Computed values

## La2Ni3Ge [P-6m2, no. 187]
r2SCAN results
formation energy: -0.5 eV per atom

## Na2Zn2S3 [C2/c, no. 15]
r2SCAN+rVV10 results
formation energy: -1.1 eV per atom

## Sc36GaGe18N18 [P-6m2, no. 187], NSP calculation
r2SCAN results
formation energy: -1.4 eV per atom

## AuSn3Se2 [P4/nmm, no. 129]
r2SCAN results
formation energy: -0.2 eV per atom

## Mg7NiO8 [P4/mmm]
HSE06 results
formation energy: -2.6 eV per atom

## Bi2Te3 [P21/m, no. 11]
r2SCAN+rVV10 results
formation energy: -0.2 eV per atom
experiment: Bi2Te3 (hexagonal, R-3m): formation enthalpy = -78.7 kJ/mol (298 K)

## TiSnS3 [Pnma, no. 62]
HSE06+D3 results
formation energy: -1.1 eV per atom

## LaTa2N4 [Cmcm, no. 63]
r2SCAN results
formation energy: -1.5 eV per atom

## K2Te2O5 [P21/c, no. 14]
r2SCAN results
formation energy: -1.5 eV per atom

## V6Ga2C4S [P3m1, no. 156], NSP calculation
r2SCAN results
formation energy: -0.6 eV per atom

## sillenite Bi12GaO20
r2SCAN+rVV10 results
formation energy: -1.4 eV per atom

## RhPd7 [Fm-3m]
r2SCAN results
formation energy: 0.0 eV per atom